Computed values

DFT-LDA predicts that monoclinic CdMg2ZnS3Se (Cm) (+2.4% equibiaxial strain in (001), other strain components zero) has a calculated lowest direct band-gap energy E_dir of 1.603 eV.

HSE03 gives monoclinic Ba2LaNbO6 (C2/m) (-2.4% equibiaxial strain in (010), other strain components zero) a calculated lowest direct band-gap energy E_dir of 4.506 eV.

B3LYP predicts that orthorhombic BaPbPI (Pmm2) has a calculated lowest direct band-gap energy E_dir of 1.776 eV.

GW (G0W0@LDA) predicts that trigonal SnPtS4 (P3m1) ((0001) in-plane biaxial strain of +0.8%) has a calculated lowest direct band-gap energy E_dir of 2.051 eV.

PBE+D3(BJ) predicts that hexagonal InGaSSe (P-6m2) (at 6 GPa) has a calculated lowest direct band-gap energy E_dir of 0.909 eV.

non-SCC DFTB+LJ (tight binding) gives cubic SiC7 (P-43m) ((001) in-plane biaxial strain of -1%) a calculated lowest direct band-gap energy E_dir of 6.028 eV.

DFT-LDA gives Li2PbMgP2O8 (P-3) (+1.6% uniaxial strain along [11-20], other dimensions held) a calculated lowest direct band-gap energy E_dir of 4.608 eV.

rSCAN predicts that ScTaO4 (P-4m2) has a calculated lowest direct band-gap energy E_dir of 3.463 eV.

GGA-PBEsol gives rhombohedral K4Cl3Br (R-3m) (+3% equibiaxial strain in (0001), other strain components zero) a calculated lowest direct band-gap energy E_dir of 4.433 eV.

mBJ gives rhombohedral MgZn4S5 (R3m) a calculated lowest direct band-gap energy E_dir of 3.954 eV.

PBE0 gives trigonal In3BN4 (P3m1) a calculated lowest direct band-gap energy E_dir of 1.944 eV.

GGA-PBEsol predicts that a nanosheet of GaAsP2 (+1.5% uniaxial strain along the shortest lattice vector, other dimensions fixed) has a calculated lowest direct band-gap energy E_dir of 0.391 eV.